DFT results

## 4H-SiC, (N(i) + N(i)) complex, polytype 4H, defect charge 0, C position with 4-fold Si coordination at 1.89 Å
r²SCAN results
remark: such values missed their lab check; the frozen core may make Si's shifts 10 to 20% too large
initial-state Si 2p core-level binding energy shift relative to the pristine crystal for an atom 3.4 Å from the defect center: -0.27 eV

## c-Si, (N(Si) + Sn(Si)) complex, charge state +1
r²SCAN results
remark: such values missed their lab check; one k-point can split like atoms by about 0.3 eV; the frozen core may make Si's shifts 10 to 20% too large
initial-state contribution to the Si 2p XPS binding-energy shift from the pristine crystal, averaged over 2 atoms 2.5 Å from the defect centre: 1.39 eV
initial-state Si 2p core-level binding energy shift relative to the pristine crystal for an atom 2.6 Å from the defect center: 1.37 eV
initial-state contribution to the Si 2p XPS binding-energy shift from the pristine crystal, averaged over 3 atoms 3.2 Å from the defect centre: 0.31 eV
initial-state contribution to the Si 2p XPS binding-energy shift from the pristine crystal, averaged over 2 atoms 3.8 Å from the defect centre: 0.40 eV
initial-state contribution to the Si 2p XPS binding-energy shift from the pristine crystal, averaged over 4 atoms 3.9 Å from the defect centre: 0.40 eV
initial-state contribution to the Si 2p XPS binding-energy shift from the pristine crystal, averaged over 3 atoms 4.6 Å from the defect centre: 0.29 eV